DFT results

When the gas-phase reaction InH2(NiPr2) → InH2 + NiPr2 is calculated with a collision-limit estimate on CCSD(T)//PBE0-D3(BJ) (remark: not checked against measurements), the upper-bound log10 k(p→∞) at 200 °C, with k in s⁻¹ is -10.9, the upper-bound log10 k(p→∞) at 300 °C, with k in s⁻¹ is -5.7 and the upper-bound log10 k(p→∞) at 400 °C, with k in s⁻¹ is -2.1. When the gas-phase reaction BCl(NH2)2 → BCl(NH2) + NH2 is calculated with a collision-limit estimate on ωB97M(2)//PBE0-D3(BJ) (remark: not checked against measurements), the upper-bound log10 k(p→∞) at 200 °C, with k in s⁻¹ is -41.1, the upper-bound log10 k(p→∞) at 300 °C, with k in s⁻¹ is -30.7 and the upper-bound log10 k(p→∞) at 400 °C, with k in s⁻¹ is -23.4. When the gas-phase reaction GeMe3(dmae) → GeMe3 + dmae (dmae: 2-dimethylaminoethoxo) is calculated with a collision-limit estimate on r2SCAN-D4//PBE0-D3(BJ) (remark: not checked against measurements), the upper-bound log10 k(p→∞) at 200 °C, with k in s⁻¹ is -17.5, the upper-bound log10 k(p→∞) at 300 °C, with k in s⁻¹ is -10.9 and the upper-bound log10 k(p→∞) at 400 °C, with k in s⁻¹ is -6.3. We ran a collision-limit estimate on PBE0-D3(BJ) on the gas-phase reaction AgCl(PMe3) → AgCl + PMe3 (remark: not checked against measurements) and found that its upper-bound log10 k(p→∞) at 200 °C, with k in s⁻¹ is -2.7, its upper-bound log10 k(p→∞) at 300 °C, with k in s⁻¹ is 0.8 and its upper-bound log10 k(p→∞) at 400 °C, with k in s⁻¹ is 3.3. When the gas-phase reaction Ga(EtCp)3 → Ga(EtCp)2 + EtCp is calculated with a collision-limit estimate on ωB97M(2)//PBE0-D3(BJ) (remark: not checked against measurements), the upper-bound log10 k(p→∞) at 200 °C, with k in s⁻¹ is -7.7, the upper-bound log10 k(p→∞) at 300 °C, with k in s⁻¹ is -2.5 and the upper-bound log10 k(p→∞) at 400 °C, with k in s⁻¹ is 1.1. We ran a collision-limit estimate on ωB97M(2)//PBE0-D3(BJ) on the gas-phase reaction Ta(NtBu)(OMe)3 → Ta(NtBu)(OMe)2 + OMe (remark: not checked against measurements) and found that its upper-bound log10 k(p→∞) at 200 °C, with k in s⁻¹ is -31.4, its upper-bound log10 k(p→∞) at 300 °C, with k in s⁻¹ is -22.2 and its upper-bound log10 k(p→∞) at 400 °C, with k in s⁻¹ is -15.8. When the gas-phase reaction Mo(NtBu)2Cl2 → Mo(NtBu)2Cl + Cl is calculated with a collision-limit estimate on CCSD(T)//PBE0-D3(BJ) (remark: not checked against measurements), the upper-bound log10 k(p→∞) at 200 °C, with k in s⁻¹ is -26.6, the upper-bound log10 k(p→∞) at 300 °C, with k in s⁻¹ is -18.9 and the upper-bound log10 k(p→∞) at 400 °C, with k in s⁻¹ is -13.4. We ran a collision-limit estimate on ωB97M(2)//PBE0-D3(BJ) on the gas-phase reaction Cu(OiPr) → Cu + OiPr (remark: not checked against measurements) and found that its upper-bound log10 k(p→∞) at 200 °C, with k in s⁻¹ is -13.2, its upper-bound log10 k(p→∞) at 300 °C, with k in s⁻¹ is -8.0 and its upper-bound log10 k(p→∞) at 400 °C, with k in s⁻¹ is -4.3.